Relaxed structures from a DFT study of Ti on Si's site at the Si core of the 30° Shockley partial in SiC (F-43m)

They can include metastable forms and reference structures, such as a clean host or a free molecule. Learned potentials proposed many of the starting structures, and made any amorphous part.

The defect in the perfect supercell (C288Si287Ti), relaxed in r2SCAN:
576
Lattice="16.0065 -15.0911 0 16.0065 15.0911 0 0 0 12.3218" pbc="T T T"
C 16.007 -13.204 0
Si 17.785 -12.576 0
C 12.449 -10.688 0
C 17.784 -10.69 0
Si 14.228 -10.06 0
Si 19.562 -10.063 0
C 8.892 -8.173 0
C 14.227 -8.174 0
C 19.559 -8.176 0.001
Si 10.671 -7.545 0
Si 16.005 -7.546 0
Si 21.337 -7.548 0.001
C 10.671 -5.659 0
C 16.004 -5.66 0
C 21.323 -5.66 0.009
Si 7.115 -5.03 0
Si 12.449 -5.031 0
Si 17.782 -5.031 0.001
Si 23.099 -5.031 0.01
C 7.115 -3.144 0
C 12.45 -3.145 0
C 17.784 -3.144 0
C 23.117 -3.142 0.002
C 28.46 -3.143 0.001
Si 3.558 -2.515 0
Si 8.893 -2.516 0
Si 14.228 -2.516 0
Si 19.562 -2.515 0
Si 24.892 -2.495 0.01
C 3.558 -0.629 0
C 8.893 -0.63 0
C 14.228 -0.63 0
C 19.563 -0.629 0
C 24.893 -0.611 0.009
C 30.237 -0.627 0
Si 0.002 0.001 0
Si 5.336 -0.001 0
Si 10.671 -0.002 0
Si 16.007 -0.001 0
Si 21.341 0.001 0
Si 26.678 0.006 0.001
C 5.335 1.885 0
C 10.672 1.884 0
C 16.007 1.886 0
C 21.342 1.888 0
C 26.677 1.891 0.001
Si 7.114 2.513 0
Si 12.451 2.512 0
Si 17.785 2.515 0
Si 23.12 2.518 0.001
Si 28.457 2.518 0
C 7.113 4.398 0
C 12.451 4.397 0.001
C 17.786 4.401 0
C 23.12 4.404 0
Si 8.892 5.026 0.001
Si 14.229 5.029 0
Si 19.564 5.031 0
Si 24.899 5.032 0
C 8.892 6.913 0.001
C 14.23 6.915 0
C 19.564 6.917 0
Si 10.679 7.527 0.012
Si 16.008 7.545 0
Si 21.343 7.546 0
C 16.011 9.432 0.001
C 21.343 9.432 0
Si 12.47 10.059 0.012
Si 17.788 10.061 0
C 17.787 11.947 0
Si 14.232 12.578 0.001
C 10.726 9.393 0.091
Si 15.117 -12.576 1.54
C 15.116 -10.69 1.54
C 20.452 -10.69 1.54
Si 11.56 -10.06 1.54
Si 16.895 -10.061 1.54
C 11.56 -8.174 1.54
C 16.893 -8.175 1.541
C 22.23 -8.175 1.54
Si 8.003 -7.545 1.54
Si 13.338 -7.546 1.54
Si 18.671 -7.546 1.541
C 8.004 -5.659 1.54
C 13.338 -5.66 1.54
C 18.667 -5.66 1.543
C 24.008 -5.659 1.542
Si 9.782 -5.03 1.54
Si 15.116 -5.031 1.54
Si 20.442 -5.03 1.545
C 4.448 -3.144 1.54
C 9.782 -3.144 1.54
C 15.117 -3.145 1.54
C 20.45 -3.143 1.542
C 25.787 -3.142 1.542
Si 6.226 -2.515 1.54
Si 11.56 -2.516 1.54
Si 16.895 -2.516 1.54
Si 22.227 -2.513 1.542
Si 27.567 -2.515 1.541
C 0.891 -0.628 1.541
C 6.225 -0.629 1.54
C 11.561 -0.63 1.54
C 16.895 -0.629 1.54
C 22.229 -0.626 1.542
C 27.567 -0.628 1.54
Si 2.669 0 1.54
Si 8.004 -0.001 1.54
Si 13.339 -0.002 1.54
Si 18.674 0 1.54
Si 24.006 0.01 1.545
Si 29.346 0.001 1.54
C 2.668 1.886 1.54
C 8.004 1.885 1.541
C 13.34 1.884 1.54
C 18.674 1.886 1.54
C 24.007 1.894 1.543
C 29.345 1.887 1.54
Si 4.447 2.515 1.54
Si 9.782 2.512 1.541
Si 15.118 2.514 1.54
Si 20.452 2.516 1.54
Si 25.787 2.518 1.541
C 9.783 4.398 1.541
C 15.118 4.4 1.54
C 20.453 4.402 1.54
C 25.788 4.404 1.541
Si 6.224 5.029 1.54
Si 11.564 5.02 1.545
Si 16.897 5.03 1.54
Si 22.231 5.032 1.54
C 11.568 6.899 1.55
C 16.898 6.916 1.54
C 22.232 6.918 1.54
Si 8.003 7.545 1.541
Si 13.343 7.542 1.543
Si 18.676 7.546 1.54
C 13.357 9.431 1.55
C 18.677 9.432 1.54
Si 15.128 10.06 1.545
Si 20.455 10.061 1.54
C 15.121 11.947 1.541
Si 16.898 12.577 1.541
Si 25.79 -5.031 1.559
C 16.007 -13.205 3.081
Si 17.785 -12.576 3.081
C 12.449 -10.689 3.081
C 17.785 -10.69 3.081
Si 14.227 -10.061 3.081
Si 19.563 -10.061 3.08
C 8.892 -8.173 3.081
C 14.227 -8.175 3.081
C 19.562 -8.175 3.081
Si 10.671 -7.545 3.081
Si 16.005 -7.546 3.081
Si 21.341 -7.545 3.081
C 10.671 -5.659 3.08
C 16.003 -5.66 3.081
C 21.339 -5.659 3.081
Si 7.115 -5.03 3.08
Si 12.449 -5.031 3.08
Si 17.78 -5.03 3.082
Si 23.117 -5.03 3.082
C 7.115 -3.144 3.08
C 12.449 -3.145 3.08
C 17.783 -3.144 3.081
C 23.119 -3.143 3.081
C 28.457 -3.145 3.081
Si 3.559 -2.515 3.081
Si 8.893 -2.516 3.081
Si 14.228 -2.516 3.08
Si 19.561 -2.514 3.081
Si 24.897 -2.512 3.082
C 3.558 -0.628 3.081
C 8.893 -0.63 3.081
C 14.228 -0.631 3.08
C 19.562 -0.628 3.081
C 24.897 -0.626 3.081
C 30.235 -0.629 3.08
Si 0.001 0 3.081
Si 5.336 0 3.081
Si 10.672 -0.002 3.081
Si 16.006 -0.001 3.08
Si 21.34 0.002 3.081
Si 26.677 0.001 3.081
C 5.336 1.886 3.081
C 10.672 1.884 3.081
C 16.007 1.885 3.08
C 21.341 1.888 3.081
C 26.677 1.887 3.081
Si 7.115 2.515 3.081
Si 12.452 2.51 3.082
Si 17.785 2.515 3.08
Si 23.119 2.52 3.082
Si 28.456 2.515 3.081
C 7.114 4.401 3.08
C 12.453 4.394 3.083
C 17.786 4.401 3.08
C 23.119 4.405 3.081
Si 8.893 5.029 3.081
Si 14.23 5.027 3.081
Si 19.564 5.031 3.08
Si 24.898 5.032 3.081
C 8.893 6.916 3.081
C 14.232 6.914 3.082
C 19.565 6.917 3.08
Si 10.674 7.542 3.083
Si 16.01 7.545 3.081
Si 21.343 7.547 3.08
C 10.673 9.431 3.094
C 16.015 9.431 3.083
C 21.344 9.433 3.08
Si 12.453 10.059 3.083
Si 17.791 10.061 3.082
C 17.788 11.947 3.081
Si 14.229 12.575 3.081
Si 15.117 -12.576 4.621
C 15.117 -10.69 4.621
C 20.453 -10.69 4.621
Si 11.559 -10.06 4.621
Si 16.895 -10.061 4.621
C 11.559 -8.174 4.621
C 16.895 -8.175 4.621
C 22.231 -8.174 4.621
Si 8.003 -7.545 4.621
Si 13.338 -7.546 4.621
Si 18.673 -7.546 4.621
C 8.004 -5.659 4.621
C 13.337 -5.66 4.621
C 18.671 -5.659 4.621
C 24.008 -5.659 4.621
Si 9.782 -5.03 4.621
Si 15.114 -5.031 4.621
Si 20.45 -5.03 4.621
Si 25.788 -5.03 4.621
C 4.448 -3.144 4.621
C 9.782 -3.145 4.621
C 15.116 -3.145 4.621
C 20.451 -3.143 4.621
C 25.787 -3.143 4.621
Si 6.226 -2.515 4.621
Si 11.56 -2.516 4.621
Si 16.894 -2.515 4.621
Si 22.229 -2.514 4.621
Si 27.567 -2.515 4.621
C 0.89 -0.629 4.621
C 6.226 -0.629 4.621
C 11.561 -0.631 4.621
C 16.895 -0.629 4.621
C 22.23 -0.627 4.621
C 27.566 -0.629 4.621
Si 2.668 0 4.621
Si 8.004 0 4.621
Si 13.34 -0.003 4.621
Si 18.673 0.001 4.621
Si 24.008 0.003 4.621
Si 29.345 0 4.621
C 2.668 1.886 4.621
C 8.004 1.886 4.621
C 13.341 1.881 4.621
C 18.674 1.887 4.621
C 24.008 1.889 4.621
C 29.345 1.886 4.621
Si 4.447 2.515 4.621
Si 9.783 2.514 4.621
Si 15.118 2.513 4.621
Si 20.452 2.517 4.621
Si 25.787 2.516 4.621
C 9.783 4.4 4.621
C 15.12 4.399 4.621
C 20.453 4.403 4.621
C 25.788 4.403 4.621
Si 6.225 5.03 4.621
Si 11.563 5.026 4.621
Si 16.898 5.029 4.621
Si 22.23 5.033 4.621
C 11.564 6.913 4.621
C 16.899 6.915 4.621
C 22.231 6.919 4.621
Si 8.003 7.545 4.621
Si 13.342 7.543 4.621
Si 18.677 7.546 4.621
C 13.344 9.43 4.621
C 18.68 9.432 4.621
Si 15.122 10.06 4.621
Si 20.456 10.061 4.621
C 15.119 11.947 4.621
Si 16.898 12.576 4.621
C 10.673 9.431 6.149
C 16.007 -13.205 6.161
Si 17.785 -12.576 6.161
C 12.449 -10.689 6.161
C 17.785 -10.69 6.161
Si 14.227 -10.061 6.161
Si 19.563 -10.061 6.161
C 8.892 -8.173 6.161
C 14.227 -8.175 6.161
C 19.562 -8.175 6.161
Si 10.671 -7.545 6.161
Si 16.005 -7.546 6.161
Si 21.341 -7.545 6.161
C 10.671 -5.659 6.161
C 16.003 -5.66 6.16
C 21.338 -5.659 6.16
Si 7.115 -5.03 6.161
Si 12.449 -5.031 6.161
Si 17.78 -5.03 6.16
Si 23.117 -5.03 6.159
C 7.115 -3.144 6.161
C 12.449 -3.145 6.161
C 17.783 -3.144 6.16
C 23.119 -3.143 6.16
C 28.457 -3.145 6.161
Si 3.559 -2.515 6.161
Si 8.893 -2.516 6.161
Si 14.228 -2.516 6.161
Si 19.561 -2.514 6.16
Si 24.897 -2.512 6.159
C 3.558 -0.629 6.161
C 8.893 -0.63 6.161
C 14.228 -0.631 6.161
C 19.562 -0.628 6.16
C 24.897 -0.626 6.16
C 30.235 -0.629 6.161
Si 0.001 0 6.161
Si 5.336 0 6.161
Si 10.672 -0.002 6.161
Si 16.006 -0.001 6.161
Si 21.34 0.002 6.16
Si 26.677 0.001 6.161
C 5.336 1.886 6.161
C 10.672 1.884 6.161
C 16.007 1.885 6.161
C 21.341 1.888 6.16
C 26.677 1.887 6.161
Si 7.115 2.515 6.161
Si 12.452 2.51 6.16
Si 17.785 2.515 6.161
Si 23.119 2.52 6.16
Si 28.456 2.515 6.161
C 7.114 4.401 6.161
C 12.453 4.394 6.158
C 17.786 4.401 6.161
C 23.119 4.405 6.16
Si 8.893 5.029 6.161
Si 14.23 5.027 6.16
Si 19.564 5.031 6.161
Si 24.898 5.032 6.161
C 8.893 6.916 6.161
C 14.232 6.914 6.16
C 19.565 6.917 6.161
Si 10.674 7.542 6.159
Si 16.01 7.545 6.16
Si 21.343 7.547 6.161
C 16.015 9.431 6.158
C 21.344 9.433 6.161
Si 12.453 10.059 6.159
Si 17.791 10.061 6.16
C 17.788 11.947 6.161
Si 14.229 12.575 6.161
Si 15.117 -12.576 7.701
C 15.116 -10.69 7.701
C 20.452 -10.69 7.701
Si 11.56 -10.06 7.701
Si 16.895 -10.061 7.701
C 11.56 -8.174 7.701
C 16.893 -8.175 7.701
C 22.23 -8.175 7.701
Si 8.003 -7.545 7.701
Si 13.338 -7.546 7.701
Si 18.671 -7.546 7.7
C 8.004 -5.659 7.701
C 13.338 -5.66 7.701
C 18.667 -5.66 7.698
C 24.007 -5.659 7.699
Si 9.782 -5.03 7.701
Si 15.116 -5.031 7.701
Si 20.442 -5.03 7.696
Si 25.789 -5.031 7.683
C 4.448 -3.144 7.701
C 9.782 -3.144 7.701
C 15.117 -3.145 7.701
C 20.449 -3.143 7.699
C 25.787 -3.142 7.699
Si 6.226 -2.515 7.701
Si 11.56 -2.516 7.701
Si 16.895 -2.516 7.701
Si 22.227 -2.513 7.699
Si 27.567 -2.515 7.701
C 0.891 -0.628 7.701
C 6.225 -0.629 7.701
C 11.561 -0.63 7.701
C 16.895 -0.629 7.701
C 22.229 -0.626 7.699
C 27.567 -0.628 7.701
Si 2.669 0 7.701
Si 8.004 -0.001 7.701
Si 13.339 -0.002 7.701
Si 18.674 0 7.701
Si 24.006 0.01 7.696
Si 29.346 0.001 7.701
C 2.668 1.886 7.701
C 8.004 1.885 7.701
C 13.34 1.884 7.701
C 18.674 1.886 7.701
C 24.007 1.894 7.698
C 29.345 1.887 7.701
Si 4.447 2.515 7.701
Si 9.782 2.512 7.701
Si 15.118 2.514 7.701
Si 20.452 2.516 7.701
Si 25.787 2.518 7.7
C 9.783 4.398 7.7
C 15.118 4.4 7.701
C 20.453 4.402 7.701
C 25.788 4.404 7.701
Si 6.224 5.029 7.701
Si 11.564 5.02 7.697
Si 16.897 5.03 7.701
Si 22.231 5.032 7.701
C 11.568 6.9 7.692
C 16.898 6.916 7.701
C 22.232 6.918 7.701
Si 8.003 7.545 7.701
Si 13.343 7.542 7.698
Si 18.676 7.546 7.701
C 13.357 9.431 7.692
C 18.677 9.432 7.701
Si 15.128 10.061 7.697
Si 20.455 10.061 7.701
C 15.121 11.947 7.7
Si 16.899 12.577 7.701
C 16.007 -13.204 9.241
Si 17.785 -12.576 9.241
C 12.449 -10.688 9.241
C 17.784 -10.69 9.241
Si 14.228 -10.06 9.241
Si 19.562 -10.063 9.241
C 8.892 -8.173 9.241
C 14.227 -8.174 9.241
C 19.559 -8.176 9.241
Si 10.671 -7.545 9.241
Si 16.005 -7.546 9.241
Si 21.337 -7.548 9.241
C 10.671 -5.659 9.241
C 16.004 -5.66 9.241
C 21.323 -5.66 9.232
Si 7.115 -5.03 9.241
Si 12.449 -5.031 9.241
Si 17.782 -5.031 9.241
Si 23.099 -5.031 9.232
C 7.115 -3.144 9.241
C 12.449 -3.145 9.241
C 17.784 -3.144 9.241
C 23.117 -3.142 9.239
C 28.46 -3.143 9.241
Si 3.558 -2.515 9.241
Si 8.893 -2.516 9.241
Si 14.228 -2.516 9.242
Si 19.562 -2.515 9.241
Si 24.892 -2.495 9.232
C 3.558 -0.629 9.241
C 8.893 -0.63 9.241
C 14.228 -0.63 9.242
C 19.563 -0.629 9.241
C 24.893 -0.611 9.232
C 30.237 -0.627 9.241
Si 0.002 0.001 9.241
Si 5.336 -0.001 9.241
Si 10.671 -0.002 9.241
Si 16.007 -0.001 9.242
Si 21.341 0.001 9.241
Si 26.678 0.006 9.24
C 5.335 1.885 9.241
C 10.672 1.884 9.241
C 16.007 1.886 9.242
C 21.342 1.888 9.241
C 26.677 1.891 9.241
Si 7.114 2.513 9.241
Si 12.451 2.512 9.241
Si 17.785 2.515 9.242
Si 23.12 2.518 9.241
Si 28.457 2.518 9.241
C 7.113 4.398 9.241
C 12.451 4.397 9.241
C 17.786 4.401 9.242
C 23.12 4.404 9.241
Si 8.892 5.026 9.24
Si 14.229 5.029 9.241
Si 19.564 5.031 9.242
Si 24.899 5.032 9.241
C 8.892 6.912 9.241
C 14.23 6.915 9.241
C 19.564 6.917 9.242
Si 10.679 7.527 9.23
Si 16.008 7.545 9.241
Si 21.343 7.546 9.242
C 10.726 9.393 9.151
C 16.011 9.432 9.241
C 21.343 9.432 9.242
Si 12.47 10.059 9.23
Si 17.788 10.061 9.241
C 17.787 11.947 9.241
Si 14.232 12.578 9.24
Si 15.119 -12.573 10.782
C 15.118 -10.688 10.782
C 20.448 -10.695 10.782
Si 11.56 -10.059 10.782
Si 16.895 -10.06 10.782
C 11.56 -8.174 10.782
C 16.894 -8.175 10.782
C 22.219 -8.191 10.782
Si 8.003 -7.545 10.782
Si 13.338 -7.545 10.782
Si 18.672 -7.546 10.782
C 8.004 -5.659 10.782
C 13.338 -5.659 10.782
C 18.669 -5.66 10.782
C 23.9 -5.698 10.781
Si 9.782 -5.03 10.782
Si 15.116 -5.031 10.782
Si 20.446 -5.031 10.781
Ti 25.787 -5.03 10.782
C 4.447 -3.144 10.782
C 9.782 -3.144 10.782
C 15.117 -3.145 10.782
C 20.451 -3.144 10.782
C 25.788 -3.028 10.781
Si 6.226 -2.515 10.782
Si 11.56 -2.516 10.782
Si 16.895 -2.516 10.782
Si 22.23 -2.514 10.781
Si 27.579 -2.495 10.782
C 0.89 -0.629 10.782
C 6.225 -0.629 10.782
C 11.561 -0.63 10.782
C 16.896 -0.629 10.782
C 22.231 -0.627 10.782
C 27.578 -0.612 10.782
Si 2.668 -0.001 10.782
Si 8.004 -0.001 10.782
Si 13.339 -0.002 10.782
Si 18.674 0 10.782
Si 24.008 0.006 10.781
Si 29.352 0.009 10.782
C 2.667 1.884 10.782
C 8.003 1.885 10.782
C 13.34 1.884 10.782
C 18.674 1.886 10.782
C 24.009 1.891 10.782
C 29.349 1.893 10.782
Si 4.444 2.512 10.782
Si 9.782 2.513 10.782
Si 15.118 2.514 10.782
Si 20.453 2.516 10.782
Si 25.788 2.518 10.782
C 9.782 4.399 10.782
C 15.118 4.4 10.782
C 20.453 4.402 10.782
C 25.788 4.404 10.782
Si 6.219 5.021 10.782
Si 11.562 5.025 10.782
Si 16.896 5.03 10.782
Si 22.231 5.032 10.782
C 11.562 6.912 10.782
C 16.897 6.916 10.782
C 22.232 6.918 10.782
Si 7.989 7.527 10.782
Si 13.341 7.544 10.782
Si 18.675 7.546 10.782
C 13.344 9.431 10.782
C 18.677 9.432 10.782
Si 15.123 10.06 10.782
Si 20.454 10.061 10.782
C 15.12 11.947 10.782
Si 16.898 12.576 10.782
